{"formula": "C1 N5 Ti6", "sg": "P2/m, monoclinic", "xc": "PBEsol", "density of states within about 0.4 eV of the Fermi level [states/eV per atom]": 0.376}
{"formula": "La4TiCAs4", "sg": "P-6m2", "xc": "PET-OMat-S (machine-learned potential)", "lowest optical phonon at the zone centre (negative if imaginary) [cm⁻¹]": -199.3}